DFT results

Within r2SCAN with half a core hole, an O atom (neighbours In at 2.07 Å (which has 5 O), In at 2.14 Å (6 O), In at 2.17 Å (6 O)) in amorphous InGaZnO4 (a-InGaZnO4) (no defects, quench #8, broadening = 1 eV, energy calibrated to expt. ZnO peak) (remark: such values missed their lab check; a learned potential made the glass) is found to have an oxygen K-edge XAS onset (0.25 Mb cross-section threshold) of 531.01 eV, a centre of gravity of the oxygen K-edge X-ray absorption spectrum over 528–548 eV of 538.20 eV, an O K-edge XANES peak energy (peak 1 of 2) of 533.2 eV and a position of the 2nd of 2 oxygen K-edge absorption peaks of 538.1 eV.